[DFT-r2SCAN] SrMoO4 (space group I41/amd): theoretical Eg (direct) = 4.35 eV
[DFT-HSE06] KSbO2 (space group C2/c, No. 15): theoretical Eg (direct) = 2.93 eV
[r²SCANh] Ba2AlSbO6 (space group P-3m1): theoretical Eg (direct) = 5.22 eV, mass density = 5.85 g/cm^3, energy relative to competing phases = 98 meV per atom
[DFT-HSE06] Cs2ThF6 (space group P-3): theoretical Eg (direct) = 8.74 eV
[DFT-PBE] AlCr2O5 (space group C2/c): theoretical Eg (direct) = 0.13 eV
[DFT-HSE06] chalcopyrite AgInTe2: theoretical Eg (direct) = 0.99 eV, mass density = 5.80 g/cm^3, energy relative to competing phases = -60 meV per atom [lab value: smallest direct gap 1.12 eV (300 K, absorption), density 6.12 g/cm³ (chalcopyrite, X-ray)]
[DFT-r2SCAN] Na2PtBr6 (space group P-31m, No. 162): theoretical Eg (direct) = 1.46 eV
[r²SCAN+U] AgCoF3 (space group P21/m): theoretical Eg (direct) = 2.05 eV
[DFT-r2SCAN] 4H-BaMnO3: theoretical Eg (direct) = 2.36 eV
[DFT-HSE06] CsAuSe (space group Cmcm, No. 63): theoretical Eg (direct) = 2.84 eV
[DFT-HSE06] BeWO4 (space group F-43m): theoretical Eg (direct) = 6.72 eV, mass density = 3.60 g/cm^3, energy relative to competing phases = -6 meV per atom
[DFT-HSE06] CuCN (space group P63mc, No. 186): theoretical Eg (direct) = 2.59 eV
[r²SCAN+U] TiVF7 (space group Imma, No. 74): theoretical Eg (direct) = 1.94 eV
[r²SCANh] BaLu2S4 (space group Pnma, No. 62): theoretical Eg (direct) = 2.63 eV, mass density = 5.93 g/cm^3, energy relative to competing phases = -79 meV per atom [lab value: density 5.99 g/cm³ (CaFe2O4 type, X-ray density)]
[DFT-HSE06] CaMg3Te4 (space group Pmn21, No. 31): theoretical Eg (direct) = 3.25 eV, theoretical band gap in the presence of spin-orbit coupling = 3.01 eV, mass density = 3.57 g/cm^3, energy relative to competing phases = 72 meV per atom
[DFT-HSE06] Cu2SiSe2S (space group Cc, No. 9): theoretical Eg (direct) = 1.84 eV, mass density = 4.77 g/cm^3, energy relative to competing phases = -3 meV per atom